gas-phase reaction e + RuCl(CO) → CO⁺ + RuCl + 2e; PBE0-D3(BJ)//ωB97X-D3(BJ) (remark: not checked against measurements; a ground state's spin is unsure); thermochemical onset at 0 K: 15.99 eV
aqueous conversion of [Mo(OH)4(H2O)2] (distorted octahedral, triplet) to [MoO(OH)2(H2O)2] (square pyramidal, singlet), reaction balanced with liquid water; LC-ωPBE-D3(BJ)/SMD//B3LYP-D4 with no outer waters (remark: not checked against measurements); standard Gibbs energy change at 25 °C: 31.9 kJ mol⁻¹
isolated neutral Mo–Ag atom pair, lowest state found, E(AB) − E(A) − E(B); scalar-relativistic LDA (remark: not checked against measurements); interaction energy at a separation of 0.7 Å: 953.3 eV; interaction energy at a separation of 0.8 Å: 555.3 eV; interaction energy at a separation of 0.9 Å: 330.0 eV; interaction energy at a separation of 1 Å: 202.2 eV; interaction energy at a separation of 1.1 Å: 127.1 eV; interaction energy at a separation of 1.2 Å: 80.89 eV
amorphous In-Zn-O with In:Zn = 5:1, In atom (bonded to 5 O at 2.05 to 2.18 Å), quenched, defect-free, sample ID 2; LAK on r2SCAN geometries (remark: such values missed their lab check, which had only other elements; a learned potential made the glass); quadrupole coupling constant C_Q of ¹¹⁵In: 189 MHz
adsorbate-free Pt(111), one impact of a neutral 4 eV Xe atom, θi = 45° from the normal, impact parameters b1 = 1.31 Å and b2 = 1.61 Å (both top-layer Pt), Ts = 0 K, at F_max on the projectile; r2SCAN meta-GGA (remark: not checked against measurements; one trajectory, not a mean); potential energy with respect to the substrate at rest and the projectile at infinite separation: 1.50 eV
the reaction C2H2* → 2 CH* on Ir(111) precovered with 15.5 Zn per nm², 1.03 nm² cell; harmonic transition-state theory on optB88-vdW//rev-vdW-DF2 (remark: the same calculation in rev-vdW-DF2 missed its lab check on clean surfaces' barriers; the saddle has no imaginary mode on a rigid slab); log₁₀ of the forward rate constant kf (s⁻¹) at 200 °C: -9.8; log₁₀ of the forward rate constant kf (s⁻¹) at 300 °C: -5.8; log₁₀ of the forward rate constant kf (s⁻¹) at 400 °C: -3.0; base-10 logarithm of the per-site reverse rate constant in s⁻¹ at 300 °C and unit coverages: 9.5; log₁₀ of the surface reaction probability per collision from the gas phase at 300 °C: -16.6
gaseous Ta(NMe2)4, name: tetrakis(dimethylamido)tantalum; ωB97M-V//ωB97X-D3(BJ) (remark: not checked against measurements; the ion is at best metastable); adiabatic electron affinity (AEA): -0.28 eV; vertical photodetachment energy of the anion: 0.94 eV
Sn_2 on tetragonal W2N (β-Mo2N type), clean (001) surface, most favorable adsorption geometry found, cluster unreacted with the surface; r2SCAN+rVV10 (remark: this method missed its lab check; the slab's magnetism may be an artefact; the surface is metastable, as it has a lower form); energy per atom to break the cluster up completely into isolated adatoms on the surface: -0.53 eV; single-atom removal energy, referenced to an isolated adatom on the surface: -1.07 eV; average binding energy per atom of the supported cluster, free-atom reference (positive = bound): 4.41 eV
a-InGaZnO (In:Ga:Zn = 4:2:3), O atom (bonded to 2 In and 2 Ga; to 2 In and 1 Ga without the defect; 3.29 Å from the defect) at interstitial H (charge -1; as a hydroxyl; nearest metals Ga at 2.4 Å, Zn at 2.6 Å, Zn at 2.8 Å, In at 2.9 Å and Ga at 3.0 Å); LAK on r2SCAN geometries (remark: such values missed their lab check; a learned potential made the glass; metals trap two of the electrons, and in HSE06 such forms are almost never as stable as charge +1); ¹⁷O quadrupolar coupling constant C_Q: -2.10 MHz
interstitial Na in p-OSG (SiCOH), CH3/Si = 2/3, in charge state 0, mean value across supercells; DD-PBE0 on r2SCAN geometries (remark: not checked against measurements; the glass is a bond-switching model); ΔE‡ for 10 Å migration from the lowest-energy site: 0.21 eV
amorphous InGaZnO4 (a-InGaZnO4), O atom (bonded to 3 Ga; 3.83 Å from the defect) at an O vacancy (charge +2; the missing O was bonded to 1 In and 2 Ga; nearest metals Ga at 1.9 Å, Ga at 2.2 Å, In at 2.3 Å, Zn at 2.8 Å and Zn at 2.9 Å); r2SCAN meta-GGA (remark: not checked against measurements; a learned potential made the glass; without the cell's charged background, about 0.2 eV higher per unit of positive charge; with the core hole its sign may differ); initial-state oxygen 1s core-electron binding energy minus its mean value in the film without defects: -0.10 eV; initial-state O 1s core-level shift (CLS) from the same atom's binding energy in the pristine structure: -0.18 eV
Mo (Im-3m), under a constant hydrostatic pressure of 8 GPa, in tension along [111], other stresses relaxed, stress and strain counted from the hydrostatic state; DFT (PBEsol); true stress σ at a tensile strain of 15%: 28.6 GPa; true stress σ at a tensile strain of 17.5%: 31.5 GPa; true stress σ at a tensile strain of 20%: 33.9 GPa; true stress σ at a tensile strain of 22.5%: 35.4 GPa; true stress σ at a tensile strain of 25%: 34.5 GPa